Computed values

| compound | case | method | mean bond distance of the stretching bonds [angstrom] |
|---|---|---|---|
| α-cristobalite SiO2(101) with 4.9 single silanols per nm² | band of the Hf-O stretch of OH bonded to Hf (mixed with the bend of OH bonded to Hf; the lower in wavenumber of 2 such; 2 modes per cell) at the reacting site before the step Hf-O-H* + ZrCl4 → Hf-O-ZrCl3* + HCl (earlier: HfCl4 binds at O-H and loses Cl as HCl, then H2O replaces the grafted group's Cl with OH, releasing HCl (three times)), 1.6 nm² cell | GGA-PBEsol | 2.028 |